Simulation summary

r2SCAN+SOC gives the (11-20) surface of Be2Hf (space group P6/mmm) (3.8 Å film) a work function of 4.24 eV. PBEsol+DMFT predicts that the (1 1 0) Co4Pt5Ni surface (space group P4/mmm, #123) (slab thickness = 3.8 Å) has a largest lasting moment of a d shell in the paramagnet of 1.896 μB and a largest instantaneous moment of a d shell of 2.024 μB. r²SCAN gives the (1 0 0) Nb3Ni5Sb5 surface (space group C2, #5) (slab thickness = 13.8 Å) (remark: doubtful: the k-mesh, or the interpolation on it, may be too coarse) a work function of 4.46 eV. PBEsol predicts that the (1 1 0) Pt4Pd4Zn surface (space group I4/mmm, #139) (slab thickness = 5.8 Å) has a work function of 5.30 eV. r²SCAN gives lutetium at the yttrium position (LuY) (site 2 of 2) in LaY4Cu5 (space group P4/mmm, #123) (site fraction 1/16) a substitution energy of -0.06 eV. r²SCAN predicts that the (1 1 0) GaO surface (space group Imm2, #44) (slab thickness = 5.8 Å) has a work function of 5.25 eV. LDA predicts that the (0 0 1) Sc2InN3 surface (space group Cmcm, #63) (slab thickness = 4.5 Å) has an electron affinity of 2.99 eV. BEEF-vdW gives the (1 1 0) ScZrRuCo surface (space group F-43m, #216) (slab thickness = 11.2 Å) (remark: doubtful: it includes the strain energy of another functional's geometry) a surface energy of 1.98 J/m². HSE06 predicts that BaYPt2 (space group P4/mmm, #123) has a density of states within about 0.2 eV of the Fermi level of 0.371 states/eV per atom and a mean Fermi velocity of 7.558 10⁵ m/s. r2SCAN+SOC gives the (0 1 0) Ca6Zn5Ga surface (space group Cmmm, #65) (slab thickness = 22.9 Å) (remark: doubtful: it includes the strain energy of another functional's geometry) a surface energy of 0.74 J/m². WC predicts that the (100) surface of YPd2Au8 (space group C2/m) (7.2 Å film) (remark: doubtful) has a density of states within about 0.2 eV of the Fermi level of 0.410 states/eV per atom. PBEsol gives Sn5SiC2 (space group Pm) a density of states within about 0.4 eV of the Fermi level of 0.317 states/eV per atom.